First-principles data

## YMoN<sub>3</sub>(110) surface in No. 11, 11.9 Å film
HSE06 results
CBM depth below vacuum: 3.67 eV

## PbCdBr<sub>2</sub>I<sub>2</sub> in No. 12
rVV10 results
formation enthalpy: -1.04 eV atom⁻¹